Within GFN1-xTB (tight binding), trigonal Mo<sub>2</sub>NbSe<sub>8</sub>W (space group P3m1) is found to have a density of states within about 0.4 eV of the Fermi level of 0.281 states/eV per atom.

Within PBEsol, the (11-20) surface of CdZnS2 (space group R3m) (3.9 Å film) is found to have an ionization energy of 6.06 eV.

A sheet of In2TeSe (space group Cm) (1 layer) was studied in PBE+D3(BJ), where its mean distance to the nearest neighbour equals 2.726 Å, its height between the outermost atoms equals 5.819 Å, its lattice constant a equals 4.183 Å and its lattice constant b equals 21.58 Å.

Within HSE06@PBE, rhombohedral BiLi<sub>2</sub>NbO<sub>6</sub>(11-20) surface (space group R-3) (7.9-Å-thick slab) is found to have an electron affinity of 5.92 eV.

orthorhombic HfSi<sub>8</sub>Ta<sub>3</sub>Ti<sub>4</sub> (space group Pmm2) was studied in PET-OMat-S (machine-learned potential) (remark: doubtful: the cell and its end members may not have kept one structure), where its energy of mixing from Ta3Ti5Si8 and Ta3Hf5Si8 in the Pmm2 structure equals -3.140 meV/atom.

orthorhombic ordered AlP<sub>0.25</sub>As<sub>0.75</sub> (space group Pmm2) ((001) biaxial strain, ε<sub>∥</sub> = -2.4%) was studied in HSE06, where its calculated widest gap near the Fermi level equals 1.737 eV and its calculated gap between filled and empty levels equals 1.737 eV.

Within PBEsol, monoclinic Co<sub>3</sub>Cu (space group C2/m) is found to have a density of states within about 0.4 eV of the Fermi level of 0.942 states/eV per atom, a spin polarisation near the Fermi level of -64.41 % and a largest spin moment on one atom of 1.704 μB.

hexagonal MoN<sub>2</sub>Ti(11-20) surface (space group P-6m2) (5.7-Å-thick slab) was studied in PBE, where its work function equals 3.99 eV.

Sr substituting for Cs in CsKF2 (space group P4/mmm) (1 in 8) was studied in LDA (remark: doubtful: it includes the strain energy of another functional's geometry), where its substitution energy equals -0.34 eV.

Experimentally, S (Fddd) has a Young's modulus of 19.5 GPa. Experimentally, S (amorphous, glassy) has a shear modulus of 2.1 GPa (273 K) and a Poisson's ratio of 0.379 (273 K). Within PET-OMat-S (machine-learned potential), cubic S (space group Pm-3m) is found to have a shear modulus (Hill average) of 23.41 GPa, a Young's modulus (Hill average) of 64.65 GPa, an elastic constant C11 of 136.0 GPa, an elastic constant C12 of 67.24 GPa, an elastic constant C44 of 18.02 GPa and a Poisson's ratio (Hill average) of 0.381.

C40 Si<sub>2</sub>Ta(0001) surface (6.6-Å-thick slab) was studied in vdW-DF2 (remark: doubtful: it includes the strain energy of another functional's geometry), where its surface energy equals 1.89 J/m2.

tetragonal Fe<sub>4</sub>Ni (space group I4/mmm) was studied in revPBE, where its density of states within about 0.2 eV of the Fermi level equals 0.892 states/eV per atom, its spin polarisation near the Fermi level equals -63.64 % and its largest spin moment on one atom equals 2.769 μB.

trigonal Al<sub>2</sub>Cu(10-10) surface (space group P-3m1) (7.4-Å-thick slab) was studied in PBEsol, where its mean distance to the nearest neighbour equals 2.463 Å, its distance between the film's outermost nuclei equals 6.121 Å and its shortest distance between two atoms equals 2.449 Å.

monoclinic AlGaInS<sub>6</sub>Sc (space group Cm) was studied in PET-MAD-S 1.6 (machine-learned potential), where its formation energy equals -1.22 eV/atom.

The (0001) surface of trigonal Te (space group P3121) (8.0 Å film) was studied in PBEsol, where its distance between the film's outermost nuclei equals 5.616 Å.

Within PBE, monoclinic Al<sub>3</sub>P<sub>2</sub>Sb (space group Cc) is found to have a mean distance from P to its 4 nearest neighbours of 2.407 Å and a mean distance from Sb to its 4 nearest neighbours of 2.652 Å.